monoclinic Sn2SrRbCsS4 (space group Cm); PET-OMAD-S (machine-learned potential); ΔHf -1.13 eV per atom
Cs3RbPb4Br12 (space group Im-3m); HSE06; CBM effective mass 0.22 m_0
ZrCu4Al8 (space group C2/m), Cd substituting for Al (12-fold site), 1 in 16; HSE06 (remark: doubtful: it includes the strain energy of another functional's geometry); ΔE_sub 0.49 eV
InAl3As3Sb (space group Cm); PBEsol; atomic volume 25.7 Å3/atom